rhombohedral intermetallic Ag2NiAl4 (#166) / HSE / density of electronic states g(E) within roughly 0.2 eV on either side of the Fermi level: 0.229 states/eV per atom
LuMoN2 (R-3m) / r2SCAN+rVV10 / density of electronic states g(E) within roughly 0.2 eV on either side of the Fermi level: 0.383 states/eV per atom / mean Fermi velocity ⟨v_F⟩: 4.569 10⁵ m/s
trigonal BiSF (#156) / HSE06+D3(BJ) / computed electronic band gap: 2.14 eV
tetragonal intermetallic IrGa4Al (#140) / r2SCAN+rVV10 / formation energy from the elements: -0.34 eV/atom